Calculated properties

According to r2SCAN, tetragonal Pt<sub>6</sub>WZn in P4/mmm, tetragonal (remark: metallic, and in good metals electrons carry most of the heat) has a bulk over shear modulus of 2.62, a longitudinal sound speed of 4.47 km/s, a transverse sound speed of 2.25 km/s, a mean sound speed of 2.52 km/s, a Debye temperature of 304 K and a minimum lattice thermal conductivity of 0.82 W/(m K).